Computed values

When substitutional C at the Rh site 2.3 Å below the Al/Rh-terminated RhAl(110) surface (off-site relaxation of C) is calculated with BEEF-vdW on rescaled rev-vdW-DF2 geometries (remark: the same calculation in rev-vdW-DF2 missed its lab check on pure metals; metastable, as the impurity lies over 1 eV lower away from the site), the energy cost of replacing one rhodium atom by carbon, relative to gaseous CH<sub>4</sub> less 2 H<sub>2</sub> and to solid rhodium is 6.30 eV and the segregation energy ΔE<sub>seg</sub> referenced to a like site 4.3 Å beneath the surface (negative values favour this site) is -0.37 eV. When the Si/Ti-terminated (0001) face of Ti<sub>5</sub>Si<sub>3</sub> with one phosphorus atom substituted at a top-layer silicon site is calculated with r²SCAN+rVV10 on rescaled rev-vdW-DF2 geometries (remark: the same calculation in rev-vdW-DF2 missed its lab check on pure metals; the slab may have a lower magnetic state), the substitutional impurity formation energy (μ_P set by gaseous PH<sub>3</sub> minus 3/2 H<sub>2</sub>, μ_Si by bulk solid Si) is -1.76 eV and the segregation energy ΔE<sub>seg</sub> referenced to a like site 5.1 Å beneath the surface (negative values favour this site) is -0.53 eV. We ran rev-vdW-DF2 on Ti_Mo in MoSi<sub>2</sub>(10-11) (hexagonal, Si termination, site depth 1.7 Å) (remark: this method missed its lab check on pure metals) and found that its substitutional energy of Ti at the Mo site (μ_Ti and μ_Mo from the pure solids) is -0.55 eV and its segregation energy ΔE<sub>seg</sub> referenced to a like site 4.6 Å beneath the surface (negative values favour this site) is -0.19 eV. When one zinc atom incorporated on the tantalum sublattice of Al<sub>3</sub>Ta at 4.0 Å below the aluminum-terminated (110) face is calculated with r²SCAN+rVV10 on rescaled rev-vdW-DF2 geometries (remark: the same calculation in rev-vdW-DF2 missed its lab check on pure metals), the substitutional energy of Zn at the Ta site (μ_Zn and μ_Ta from the pure solids) is 2.20 eV. We ran BEEF-vdW on rescaled rev-vdW-DF2 geometries on Si-terminated C54-TiSi<sub>2</sub>(111) with one outermost-layer Si atom replaced by Ta (indices refer to a cell with a < b < c) (remark: the same calculation in rev-vdW-DF2 missed its lab check on pure metals; the clean surface is partly reconstructed) and found that its substitutional energy of Ta at the Si site (μ_Ta and μ_Si from the pure solids) is 1.98 eV and its segregation energy ΔE<sub>seg</sub> referenced to a like site 4.4 Å beneath the surface (negative values favour this site) is 0.43 eV. When a substitutional I impurity at a lattice site 4.6 Å beneath the (111) surface of Pt is calculated with r²SCAN+rVV10 on rescaled rev-vdW-DF2 geometries (remark: the same calculation in rev-vdW-DF2 missed its lab check on pure metals), the substitution energy ΔE<sub>sub</sub> (I source: HI gas minus 0.5 H<sub>2</sub>, Pt sink: solid Pt) is 2.38 eV. When a substitutional Ga impurity at a lattice site 2.5 Å beneath the (111) surface of Mo is calculated with rev-vdW-DF2 (remark: this method missed its lab check on pure metals), the substitutional impurity formation energy (μ_Ga set by gaseous GaH<sub>3</sub> minus 3/2 H<sub>2</sub>, μ_Mo by bulk solid Mo) is -1.09 eV and the segregation energy ΔE<sub>seg</sub> referenced to a like site 5.2 Å beneath the surface (negative values favour this site) is 0.06 eV. When a substitutional Br impurity at a lattice site 4.6 Å beneath the (10-10) surface of Ru is calculated with RPBE on rescaled rev-vdW-DF2 geometries (remark: the same calculation in rev-vdW-DF2 missed its lab check on pure metals), the substitution energy ΔE<sub>sub</sub> (Br source: HBr gas minus 0.5 H<sub>2</sub>, Ru sink: solid Ru) is 4.84 eV. We ran BEEF-vdW on rescaled rev-vdW-DF2 geometries on Ni in place of one Si atom 3.5 Å below the Ni-terminated δ-Ni2Si(100) surface (indexed with b < a < c) (remark: the same calculation in rev-vdW-DF2 missed its lab check on pure metals; the clean slab may be magnetic) and found that its E<sub>sub</sub> (Ni replacing Si, vs. solid Si and FM solid Ni) is 1.72 eV. We ran r²SCAN+rVV10 on rescaled rev-vdW-DF2 geometries on C in place of one Rh atom 4.3 Å below the Rh(111) surface (C relaxes off the site) (remark: the same calculation in rev-vdW-DF2 missed its lab check on pure metals; the slab may have a lower magnetic state) and found that its energy cost of replacing one rhodium atom by carbon, relative to gaseous CH<sub>4</sub> less 2 H<sub>2</sub> and to solid rhodium is 3.87 eV. We ran r²SCAN+rVV10 on rescaled rev-vdW-DF2 geometries on Ag substituting for one Al atom in the first layer of the Al(111) surface (remark: the same calculation in rev-vdW-DF2 missed its lab check on pure metals) and found that its substitutional energy of Ag at the Al site (μ_Ag and μ_Al from the pure solids) is -0.01 eV and its segregation energy ΔE<sub>seg</sub> referenced to a like site 4.7 Å beneath the surface (negative values favour this site) is -0.32 eV. We ran r²SCAN+rVV10 on rescaled rev-vdW-DF2 geometries on substitutional Al at the Si site 1.9 Å below the Co/Si-terminated CoSi<sub>2</sub>(110) surface (remark: the same calculation in rev-vdW-DF2 missed its lab check on pure metals) and found that its substitutional energy of Al at the Si site (μ_Al and μ_Si from the pure solids) is 0.16 eV and its segregation energy ΔE<sub>seg</sub> referenced to a like site 3.8 Å beneath the surface (negative values favour this site) is 0.00 eV. We ran rev-vdW-DF2 on a substitutional P impurity at a lattice site 4.5 Å beneath the (111) surface of Pd (remark: this method missed its lab check on pure metals) and found that its substitutional impurity formation energy (μ_P set by gaseous PH<sub>3</sub> minus 3/2 H<sub>2</sub>, μ_Pd by bulk solid Pd) is -1.28 eV. When a single O impurity on a subsurface Ni site 1.7 Å deep in ferromagnetic Ni(100) (off-site relaxation of O) is calculated with rev-vdW-DF2 (remark: this method missed its lab check on pure metals), the E<sub>f</sub>(O_Ni) referenced to H<sub>2</sub>O(g) − H<sub>2</sub>(g) and to FM bulk Ni is 0.54 eV and the segregation energy ΔE<sub>seg</sub> referenced to a like site 5.2 Å beneath the surface (negative values favour this site) is -2.40 eV. When Al in place of one Ir atom 3.8 Å below the Ir(100) surface is calculated with rev-vdW-DF2 (remark: this method missed its lab check on pure metals; the real surface reconstructs, unlike this one), the substitutional energy of Al at the Ir site (μ_Al and μ_Ir from the pure solids) is -1.26 eV. We ran BEEF-vdW on rescaled rev-vdW-DF2 geometries on O_Al in RuAl(110) (Al/Ru-terminated, site depth 4.2 Å) (off-site relaxation of O) (remark: the same calculation in rev-vdW-DF2 missed its lab check on pure metals) and found that its substitution energy of O for Al (O referenced to gas-phase H<sub>2</sub>O minus H<sub>2</sub>, Al to solid Al) is 4.75 eV. When substitutional P at the Si site 3.3 Å below the Ni/Si-terminated NiSi(010) surface (indexed with b < a < c) is calculated with BEEF-vdW on rescaled rev-vdW-DF2 geometries (remark: the same calculation in rev-vdW-DF2 missed its lab check on pure metals), the substitutional impurity formation energy (μ_P set by gaseous PH<sub>3</sub> minus 3/2 H<sub>2</sub>, μ_Si by bulk solid Si) is 0.01 eV and the segregation energy ΔE<sub>seg</sub> referenced to a like site 5.0 Å beneath the surface (negative values favour this site) is 0.03 eV. We ran r²SCAN+rVV10 on rescaled rev-vdW-DF2 geometries on one aluminum atom incorporated on the iridium sublattice of IrSi at 3.5 Å below the silicon-terminated (011) face (indexed with b < a < c) (remark: the same calculation in rev-vdW-DF2 missed its lab check on pure metals; a whole plane shifted sideways, so it may depend on the slab's size) and found that its substitutional energy of Al at the Ir site (μ_Al and μ_Ir from the pure solids) is 0.33 eV. When substitutional Ta at the Si site 0.6 Å below the Co/Si-terminated CoSi(100) surface is calculated with RPBE on rescaled rev-vdW-DF2 geometries (remark: the same calculation in rev-vdW-DF2 missed its lab check on pure metals; the clean slab may be magnetic), the substitutional energy of Ta at the Si site (μ_Ta and μ_Si from the pure solids) is 0.85 eV. When one arsenic atom incorporated on the silicon sublattice of ScSi at 5.4 Å below the scandium-terminated (010) face (axes c < a < b) is calculated with rev-vdW-DF2 (remark: this method missed its lab check on pure metals), the substitutional impurity formation energy (μ_As set by gaseous AsH<sub>3</sub> minus 3/2 H<sub>2</sub>, μ_Si by bulk solid Si) is -1.14 eV. When substitutional Cu on the Ta site 0.9 Å below the N-terminated ε-TaN(10-11) surface is calculated with RPBE on rescaled rev-vdW-DF2 geometries (remark: the same calculation in rev-vdW-DF2 missed its lab check on pure metals), the substitutional energy of Cu at the Ta site (μ_Cu and μ_Ta from the pure solids) is 2.10 eV and the segregation energy ΔE<sub>seg</sub> referenced to a like site 3.3 Å beneath the surface (negative values favour this site) is -1.43 eV. We ran BEEF-vdW on rescaled rev-vdW-DF2 geometries on W in place of one Al atom 4.4 Å below the Al/Ir-terminated IrAl(110) surface (remark: the same calculation in rev-vdW-DF2 missed its lab check on pure metals) and found that its substitutional energy of W at the Al site (μ_W and μ_Al from the pure solids) is 3.29 eV. When the MnP-type RhSi(011) slab with one Al-for-Si substitution 2.6 Å from its Si-terminated surface (indexed with b < a < c) is calculated with BEEF-vdW on rescaled rev-vdW-DF2 geometries (remark: the same calculation in rev-vdW-DF2 missed its lab check on pure metals), the substitutional energy of Al at the Si site (μ_Al and μ_Si from the pure solids) is 0.06 eV and the segregation energy ΔE<sub>seg</sub> referenced to a like site 4.2 Å beneath the surface (negative values favour this site) is -0.13 eV. When a substitutional Br impurity at a lattice site 2.2 Å beneath the (110) surface of W is calculated with BEEF-vdW on rescaled rev-vdW-DF2 geometries (remark: the same calculation in rev-vdW-DF2 missed its lab check on pure metals), the substitution energy ΔE<sub>sub</sub> (Br source: HBr gas minus 0.5 H<sub>2</sub>, W sink: solid W) is 5.22 eV and the segregation energy ΔE<sub>seg</sub> referenced to a like site 4.4 Å beneath the surface (negative values favour this site) is -0.03 eV.